DFT results

Cs2(O2)Br (C2/m, monoclinic)
functional: r²SCAN
main component Vzz of the oxygen EFG tensor: -24.82 10²¹ V/m²
field-gradient asymmetry (Vxx − Vyy)/Vzz at the O nucleus: 0.86
¹⁷O quadrupole coupling constant CQ: 15.37 MHz